formula, space group, functional, Ba 5d PDOS at E_F (states/eV/Ba atom), Ni 3d PDOS at E_F (states/eV/Ni atom), Sn 5s PDOS at E_F (states/eV/Sn atom), Sn 5p PDOS at E_F (states/eV/Sn atom)
intermetallic BaNi5Sn2, #71, DFT-r2SCAN, 0.53, 0.99, 0.057, 0.60